Simulation summary

crystal & functional & remark & log10 of the reaction probability per collision (100 °C, high-pressure limit) & log10 of the reaction probability per collision (200 °C, high-pressure limit) & log10 of the reaction probability per collision (300 °C, high-pressure limit) & log10 of the reaction probability per collision (400 °C, high-pressure limit) \\
\hline
gas-phase ligand exchange via proton transfer TiBr4 + (CH3)3CNH2 → Ti((CH3)3CNH)Br3 + HBr & transition-state theory with Eckart tunneling on ωB97M-V//ωB97X-D3(BJ) & this method missed its lab check on rates & -12.4 & -11.0 & -10.0 & -9.3 \\
gas-phase protolysis Mo(CH2CHCH2)Cp(CO)2 + HCOOH → Mo(CH2CHCH2)(HCOO)(CO)2 + CpH & transition-state theory with Eckart tunneling on ωB97M-V//ωB97X-D3(BJ) & this method missed its lab check on rates; part of the path wasn't followed, so the barrier may be higher & -27.1 & -22.7 & -19.7 & -17.6 \\